With ωB97M-V//r2SCAN+rVV10, we obtain for the etch step (*NH)(*O)2SiF + HF(g) → (*O)2SiF2···*NH2 (HF adding across the Si-N back bond; NH in place of one of the site's O neighbours) on SiO2(101) (α-cristobalite) with a surface hydroxyl density of 4.9 nm⁻² in the form of single silanols (periodic surface cell, 1.63 nm² in area) (remark: not checked against measurements) a ΔE_ads before reaction (negative if bound) of -0.41 eV, a product energy with respect to the separated reactants of -0.42 eV and a reaction energy relative to the separated reactants, at the most favorable site found of -0.51 eV.
Calculations on interstitial N in MoSi2 (space group I4/mmm) with LAK + defect scattering theory (remark: not checked against measurements; only the initial slope, as a whole at.% may add far less) yield a direction-averaged residual resistivity per atomic percent in the dilute limit of 144 μΩ cm per at.%.
With DFT-r2SCAN, we obtain for an O atom (bonded to 1 In, 1 Ga and 1 Zn; 3.34 Å from the defect) at interstitial H (charge +1; as a hydroxyl; nearest metals Zn at 2.6 Å, Zn at 2.6 Å and In at 3.1 Å) in InGaZnO4 (amorphous, low density, 4.75 g/cm³) (remark: such values missed their lab check; a learned potential made the glass) a ¹⁷O QCC (C_Q) of 4.11 MHz and an EFG asymmetry parameter η of 0.26.
With B2GP-PLYP-D3(BJ)//ωB97X-D3(BJ), we obtain for dissociative electron attachment to gas-phase ZrF4(C2H4) yielding F⁻ and ZrF3(C2H4) (remark: not checked against measurements) an E_th (thermochemical, 0 K) of 2.67 eV.
Calculations on the monocation [Cd(NH2OH)(OH)(H2O)4]⁺ in water solution (octahedral, singlet, ligand bound by 1 amine N, protonated at O on N; ligand, in any protonation state: hydroxylamine) with B3LYP-D4/C-PCM with no outer waters yield an O–H bond length for the most positively charged H of 0.971 Å, a ZPE of 392.0 kJ/mol and a coordination number of cadmium of 6.
Calculations on the reaction PH3(g) → PH2* + H* (dissociative adsorption) at the two atoms of one dimer (bare Ge and bare Ge) on otherwise Cl-covered Ge(001) with a (2×1) reconstruction (slab model with a 2.56 nm² lateral cell) with r2SCAN+rVV10 yield a r(P-Ge), bond formed, in the product geometry of 2.32 Å and a r(H-Ge), bond formed, in the product geometry of 1.53 Å.
Calculations on an isolated pair of neutral Ag and Bi atoms (lowest electronic state found, classical scattering by the repulsive part of the potential, by centre-of-mass energy) with scalar-relativistic LDA (remark: not checked against measurements) yield a transport cross section at 100 eV of 5.77 Å², a transport cross section at 300 eV of 3.84 Å², a transport cross section at 1000 eV of 2.22 Å² and a transport cross section at 3000 eV of 1.25 Å².
With HSE06 on r2SCAN geometries, we obtain for an O atom (neighbours Ga at 1.95 Å (which has 4 O), Ga at 1.95 Å (4 O), Ga at 1.97 Å (3 O), Zn at 2.20 Å (4 O); 2.59 Å from the defect) at an O vacancy (charge 0; the missing O was bonded to 2 Ga and 2 Zn; nearest metals Ga at 1.6 Å, Ga at 1.7 Å, Zn at 2.6 Å, Zn at 2.8 Å and Zn at 3.3 Å) in amorphous Ga-Zn oxide (Ga:Zn = 1:2) (remark: such values missed their lab check; a learned potential made the glass; includes a lasting rearrangement of the glass) a ¹⁷O QCC (C_Q) of 2.72 MHz and an EFG asymmetry parameter η of 0.23.
Calculations on the gas-phase reaction SiH3Cl → SiH2Cl + H with a collision-limit estimate on ωB97M(2)//PBE0-D3(BJ) with Lindemann falloff (remark: not checked against measurements) yield a log₁₀ k_ub (s⁻¹), upper bound at T = 300 °C and p(N2) = 100 Pa of -21.0.
With LAK on r2SCAN geometries, we obtain for an In atom (neighbours O at 2.04, 2.05, 2.12 and 2.34 Å; nearest metal Ga at 3.15 Å; 2.19 Å from the defect) at an O vacancy (charge +1; the missing O was bonded to 2 In and 2 Ga; nearest metals Ga at 1.8 Å, Ga at 1.9 Å, In at 2.2 Å, In at 2.4 Å and Ga at 3.5 Å) in amorphous In-Ga-Zn-O (In:Ga:Zn = 3:2:1) (remark: a learned potential made the glass; this form is never the stable one in HSE06) a site-projected s spin magnetisation (PAW sphere) of -0.002 electrons, an α minus β p-electron population in the atom's PAW sphere of -0.001 electrons and a local d spin magnetization in the PAW sphere of 0.002 electrons.
With r2SCAN+rVV10, we obtain for a short-circuited SrRuO3/PbTiO3/SrRuO3 (001) capacitor with a tetragonal P4mm film and RuO2-terminated electrodes (17 cation planes thick, ending in PbO, cubic perovskite SrRuO3 strained to fit the film, abrupt single-domain model, with Sr in place of all the outermost cations at its top interface, polarized toward the top interface, planes counted from the interface that the polarization points away from) (remark: not checked against measurements) an average cation Bader charge in cation layer 13 of 1.44 e, an average cation Bader charge in cation layer 14 of 2.32 e, an average cation Bader charge in cation layer 15 of 1.43 e, an average cation Bader charge in cation layer 16 of 2.28 e and an average cation Bader charge in cation layer 17 of 1.62 e.
Calculations on CH3NC(CH3)NCH(ads) → CH3NC(CH3)NC(ads) + H(ads) on the Cu(111) surface with harmonic transition-state theory on r2SCAN+rVV10//rev-vdW-DF2 (remark: the same calculation in rev-vdW-DF2 missed its lab check on barriers) yield a log10 of the forward rate constant in s⁻¹ at 200 °C of 4.4, a log10 of the forward rate constant in s⁻¹ at 300 °C of 6.0, a log10 of the forward rate constant in s⁻¹ at 400 °C of 7.2 and a log10 of the reverse rate constant in s⁻¹ at 300 °C, per site at unit coverages of 6.2.
Calculations on Al2O3 (space group #167) (corundum-type, under pure shear stress along [1-100] on (0001)) with DFT-PBEsol (remark: not checked against measurements) yield an engineering shear strain γ_m corresponding to the stress maximum of 18.8 %.
Calculations on CHCC on Si-terminated CoSi2(111) with 8.1 O atoms per nm² preadsorbed (slab area 1.12 × 10⁻¹⁴ cm² per cell) with optB88-vdW//rev-vdW-DF2 (remark: the same calculation in rev-vdW-DF2 missed its lab check on clean surfaces; the surface itself rearranges; the layer rearranges into a lower form than its reference; an adsorbed state may be short-lived; the layer has a lower arrangement that the search missed; the search may have missed a lower arrangement of the layer; may include a further rebuilding of the surface) yield a formation energy relative to CH4(g) and H2(g) of 3.81 eV and a ΔΔE_ads vs. clean surface (positive = weaker binding) of -1.36 eV.
With r2SCAN+rVV10//rev-vdW-DF2, we obtain for the reaction Mo(CH2CHCH2)Cp(CO)* → Mo(CH2CHCH2)(CO)* + (Cp)* on Mo(110) (remark: this method puts whole depositions too far uphill) a reaction energy relative to isolated adsorbed species, without coadsorbate interactions of -0.52 eV.
Calculations on an O atom (of a hydroxyl; neighbours In at 2.10 Å (which has 4 O), In at 2.13 Å (5 O); H at 0.983 Å; 0.98 Å from the defect) at interstitial H (charge +1; as a hydroxyl; nearest metals In at 2.7 Å, In at 2.8 Å, In at 3.1 Å, In at 3.2 Å and In at 3.2 Å) in non-crystalline In2O3 with r2SCAN ΔSCF (remark: a learned potential made the glass; includes a lasting rearrangement of the glass; without the cell's charged background, about 0.2 eV higher per unit of positive charge) yield an E_B(O 1s) − ⟨E_B(O 1s, defect-free film)⟩ of 1.89 eV.
Calculations on an O atom (bonded to 1 In and 2 Ga at 1.86 to 2.06 Å) in amorphous In-Ga-Zn-O (In:Ga:Zn = 1:2:1) (pristine, quenched model 3) with r2SCAN with semicore states (remark: such values missed their lab check; a learned potential made the glass) yield a ¹⁷O QCC (C_Q) of 5.49 MHz.
Calculations on the gas-phase silylation B(CH3)3 + Si2H6 → CH3B(CH3)SiH3 + SiH3CH3 with transition-state theory with Eckart tunneling on ωB97M-V//ωB97X-D3(BJ) (remark: not checked against measurements) yield a log₁₀ reaction probability per collision (100 °C, high-pressure limit) of -29.0, a log₁₀ reaction probability per collision (200 °C, high-pressure limit) of -24.1, a log₁₀ reaction probability per collision (300 °C, high-pressure limit) of -20.9 and a log₁₀ reaction probability per collision (400 °C, high-pressure limit) of -18.6.
Calculations on the H(i) defect in HfO4Si (space group #141) (total magnetic moment 1 μB for q = 0 and 0 μB for q = -1) with DFT-HSE06 (remark: one charge is never the lowest (negative U); one vibration describes it poorly; such barriers missed their lab check, and real ones can be far lower) yield a classical electron-capture energy barrier from the crossing of the configuration-coordinate curves, initial charge 0 of 0.19 eV, an E_b (Marcus), electron capture, q = 0 of 0.28 eV, a classical activation energy for hole capture at charge -1, from the CC diagram of 0.56 eV and a Marcus barrier for hole capture in charge state -1 of 0.14 eV.
Calculations on As on N's site at the threading edge (a-type) dislocation in GaN (space group P63mc) (Burgers vector 1/3⟨11-20⟩, line along [0001], glide plane (1-100), core structure: 5/7 ring, one defect per 10.4 Å of line) with HSE06 on r2SCAN geometries (remark: the same calculation in r2SCAN missed its lab check in Si) yield a defect–dislocation binding energy (>0 attractive), Fermi level 51% up the band gap, core charge +2, bulk charge 0 of 3.16 eV, a defect–dislocation binding energy for q = +1, positive for attraction of 4.27 eV and a defect–dislocation binding energy for q = 0, positive for attraction of 2.63 eV.
With ωB97X-D3(BJ), we obtain for the ligand redistribution HfI4(g) + BH3(g) → HfHI3(g) + BH2I(g) a ΔS of reaction at 1 bar and 298 K of 37.6 J/(mol K) and a ΔZPVE from reactants to products of -1.0 kJ/mol.
With LDA on rescaled PBEsol geometries, we obtain for W (110) (space group #229) (reconstruction not included) (remark: not checked against measurements) a surface formation energy of 3.63 J/m2. As measured, W (Im-3m) has a mean surface energy of 2.9 J/m² (crystal-vapor).
Calculations on the isolated neutral Cr–Tc diatomic system (CM-frame energies, classical scattering off the repulsive wall of the lowest electronic state found) with scalar-relativistic ωB97M-V (remark: not checked against measurements) yield a transport cross section at 100 eV of 3.51 Å², a transport cross section at 300 eV of 2.31 Å², a transport cross section at 1000 eV of 1.34 Å² and a transport cross section at 3000 eV of 0.700 Å².
Calculations on the Si(Zr) defect in m-O2Zr (charge -1, spin 1/2, about C1 symmetry, nucleus: Si with 3 O at 1.66 to 1.69 Å, part of the defect and with the most spin) with r2SCAN on HSE06 geometries (remark: the isotropic part lacks core polarization) yield an isotropic ²⁹Si hyperfine parameter A_iso of -1626 MHz and a ²⁹Si dipolar hyperfine coupling T (A∥ = a_iso + 2T) of -59.4 MHz.